The (11-20) surface of Li5Al4 (space group No. 164) (4.5 Å thin film) was studied in DFT-PBE, where its E_surf equals 0.71 J/m2. A neutral antimony vacancy in ferric antimonate (space group No. 22) (calculated in a cell of 36 atoms) was studied in DFT-r2SCAN, where its average outward relaxation of the first-neighbor shell around the defect equals 0.222 Å and its maximum host-atom displacement Δr_max equals 0.560 Å. CoNiB (space group Ima2) was studied in DFT-PBE, where its N(E) within ~0.2 eV of EF equals 1.025 states/eV per atom, its spin polarisation near the Fermi level equals -38.70 % and its maximum atom-resolved spin moment equals 0.458 μB. ScBiSb2Te6 (space group Cm) was studied in DFT (LDA), where its electron effective mass m* equals 0.36 mₑ. Within rVV10, a (11-20) surface slab of calcium subnitride (thickness of about 9 Å, with substitution of the outermost Ca by Sr) is found to have a work function φ of 2.60 eV. Within vdW-DF-cx, a 2D sheet of Sb2SeTe2 (space group No. 160) (thickness 1 layer) (remark: doubtful) is found to have an ionization energy of 5.52 eV. Within WC, Sr6Ca3La5 (space group No. 6) is found to have an E_form of 0.09 eV/atom. WZ aluminium arsenide was studied in HSEsol, where its computed VBM–CBM gap equals 2.36 eV. When AlAs (F-43m) is measured, the band gap is 2.23 eV.